DFT results

formula, symmetry, method, result
Sr2Pd3AgIn4, P-4m2, r²SCAN, orbital-resolved DOS at EF for Sr 4d (eV⁻¹ per Sr atom) 0.49; orbital-resolved DOS at EF for Pd 4d (eV⁻¹ per Pd atom) 0.21; orbital-resolved DOS at EF for Ag 4d (eV⁻¹ per Ag atom) 0.059; orbital-resolved DOS at EF for In 5s (eV⁻¹ per In atom) 0.077; orbital-resolved DOS at EF for In 5p (eV⁻¹ per In atom) 0.63
Ga₃Rh₄MgY₂, P-4m2, r²SCAN, orbital-resolved DOS at EF for Y 4d (eV⁻¹ per Y atom) 0.57; orbital-resolved DOS at EF for Rh 4d (eV⁻¹ per Rh atom) 0.34; orbital-resolved DOS at EF for Ga 4s (eV⁻¹ per Ga atom) 0.053; orbital-resolved DOS at EF for Ga 4p (eV⁻¹ per Ga atom) 0.43